Simulation summary

When AgHfF₆ (Fm-3m, No. 225) is calculated with r2SCAN, the formation enthalpy is -2.96 eV atom⁻¹.
When Cr5Te2Se6 (C2/m) is calculated with r2SCAN, the formation enthalpy is -0.71 eV atom⁻¹.
When Na₂PbRu₃O₈ (R3m, No. 160) is calculated with r2SCAN, the formation enthalpy is -1.30 eV atom⁻¹.
We ran r2SCAN on AgVSe2 (Pbcm) and found that its formation enthalpy is -0.59 eV atom⁻¹.